Computed values

Task: estimate the PBEsol result for a Sn adatom on Ti(0001) (remark: the program warned about an electronic state).
Answer: adatom–Ti bond length (shortest) at the lowest-barrier diffusion transition state 2.63 Å, adatom z coordinate at the saddle point of the easiest hop, with the clean surface's topmost atom at z = 0 2.12 Å and adatom local spin magnetic moment, magnitude, by Hirshfeld analysis at the saddle of the minimum-barrier hop 0.02 μ_B

Task: estimate the PBEsol ΔSCF on r²SCAN+rVV10 geometries result for a Cl atom (bonded to Hf, and to 2 La of the surface) of intact adsorbed HfCl4 on bare hexagonal La2O3(0001) (coverage 0.83 per nm²) (remark: not checked against measurements; a little less sure, as it converged slowly).
Answer: chemical shift ΔEb of the chlorine 2p3/2 binding energy relative to chlorine bonded to hafnium in HfCl4 vapour -2.77 eV

Task: estimate the RPBE on r²SCAN geometries result for Hf migration by the vacancy mechanism in V2N (space group P-31m) (on V's site, paired with a vacancy of V) (remark: not checked against measurements).
Answer: binding energy of the solute–vacancy pair (positive values mean binding) 0.22 eV

Task: estimate the r²SCAN+rVV10 result for a surface Ga atom (bonded to 3 N, and to C of the adsorbate; 0.1 Å above the adsorbate-free surface's top heavy atom) beside reacted AlMe2(OiPr) (split into C4H10AlO (on Ga and N) and CH3 (on Ga)) on bare GaN(10-10) surface (coverage 1.01 per nm²) (remark: other products may be lower).
Answer: minimum Ga–N bond length 1.97 Å, longest Ga–N bond length 1.99 Å and surface–adsorbate Ga–C bond length 1.97 Å

Task: estimate the r²SCAN result for an O atom (bonded to 2 In and 1 Ga; 3.13 Å from the defect) at an O vacancy (charge +2; the missing O was bonded to 1 In and 2 Ga; nearest metals Ga at 1.9 Å, Ga at 2.3 Å, In at 2.5 Å, In at 3.0 Å and Ga at 3.2 Å) in amorphous multicomponent oxide with In, Ga and Zn cations in a mole ratio of 2:3:1 (remark: such values missed their lab check; a learned potential made the glass).
Answer: ¹⁷O QCC (C_Q) 5.16 MHz and asymmetry parameter η of the electric field gradient tensor 0.29

Q: What does RPBE on r²SCAN geometries give for Sn diffusion via vacancies in W2C (tungsten hemicarbide) (space group P-31m) (on W's site, paired with a vacancy of W) (remark: the same calculation in r2SCAN missed its lab check)?
A: The activation energy of diffusion at a fixed vacancy concentration is 2.29 eV.

Q: What does PBEsol give for ZrO2 (polar orthorhombic, No. 29) doped with La and Nb on 6.25% and 6.25% of the cation sites respectively ((001) film at 0% biaxial strain, one quasi-random Zr28La2Nb2O64 cell, uniform polarization reversal through the tetragonal structure) (remark: not checked against measurements)?
A: The activation barrier for ferroelectric switching is 23.5 meV per formula unit, the energy difference between the reversed and initial states at fixed dopant positions is -5.8 meV per formula unit and the spontaneous polarization Ps (half the switched charge along c) is 51.4 μC/cm².

Q: What does HSE06 give for oxygen interstitial close to the amorphous ZrO2/amorphous Al2O3 interface (5.1 Å into the amorphous Al2O3 from interface 2, bonded to 2 O at charge +2, bonded to 3 Al at charge -2) (remark: one site in one model; the defect moves or rebonds away from this site; its depth differs with its charge; this method missed its lab check)?
A: The effective correlation energy U for defect charge q = +1 is -0.25 eV and the effective correlation energy U for defect charge q = 0 is 1.25 eV.

Q: What does LDA on r²SCAN+rVV10 geometries give for a free-standing (10-10) film of 6 cation layers cut from wurtzite (P63mc) GaN (2×1 cell, bare, doped with 1 Al for Ga per 33 Å² cell, dopants in the second cation layer) (remark: not checked against measurements)?
A: The solution energy (taking up wurtzite AlN and giving off wurtzite GaN) is 0.062 eV per Al and the E_vac offset change vs. undoped film (dopant-side face − far face) is -0.02 eV.

Q: What does r²SCAN ΔSCF on r²SCAN+rVV10 geometries give for a C atom (bonded to O and Co; C-O 1.18 Å, C-Co 1.67 Å) of intact adsorbed CoCp(CO)2 on F-terminated m-HfO2(-111) (18.3 F nm⁻²) (coverage 0.76 per nm²) (remark: not checked against measurements; the surface is metastable, as it has a lower form; a bond of the surface opens)?
A: The initial-state part of the C 1s shift (relative to C bonded to O and Co in gaseous CoCp(CO)2) is 1.65 eV.

Q: What does r²SCAN give for an O atom (bonded to 1 In, 1 Ga and 1 Zn; to 1 In, 1 Ga and 2 Zn without the defect; 2.91 Å from the defect) at an O vacancy holding two H (charge +2; as one H on metal and a hydroxyl; the missing O was bonded to 1 In and 2 Zn; nearest metals Zn at 1.9 Å, Zn at 2.0 Å, In at 2.1 Å, In at 3.3 Å and Ga at 3.4 Å) in amorphous multicomponent oxide with In, Ga and Zn cations in a mole ratio of 3:1:2 (remark: such values missed their lab check; a learned potential made the glass)?
A: The ¹⁷O QCC (C_Q) is 4.46 MHz and the asymmetry parameter η of the electric field gradient tensor is 0.63.

Task: estimate the rev-vdW-DF2 result for the reaction Pt(CH3)3(Cp)* → Pt(CH2)(CH3)2(Cp)* + H* on Si-terminated PtSi(011) (axes b < a < c) precovered with 17.7 Pt per nm² (1.58 nm² cell) (remark: this method missed its lab check on clean surfaces' barriers; the barrier may be far too high, as the path may not begin at the reactant's lowest pose).
Answer: apparent activation barrier, referenced to the gas-phase reactant -1.23 eV